According to GGA-PBEsol, Mg2Si2P3Bi [C2] has a formation energy of -0.24 eV/atom.
At the GGA-PBEsol level, ZnPt2ScLa [I-4m2] shows a density of states within about 0.2 eV of the Fermi level of 0.704 states/eV per atom, a shear modulus (Hill average) of 20.01 GPa, a Young's modulus (Hill average) of 56.66 GPa, an elastic constant C11 of 131.1 GPa, an elastic constant C12 of 101.0 GPa and an elastic constant C13 of 94.47 GPa.